At the rev-vdW-DF2 level, solid W(C9H14Si)2 (C9H14Si has SMILES C[Si](C)(C)c1ccccc1) (hypothetical molecular crystal, packing as in the Cr analogue, space group P212121, 4 formula units per primitive cell) shows an average length of the W–C bonds of 2.290 angstrom, a shortest C···H contact between neighbouring molecules of 2.56 angstrom, a shortest intermolecular carbon–carbon contact distance of 3.38 angstrom and a shortest intermolecular hydrogen–hydrogen contact distance of 2.28 angstrom.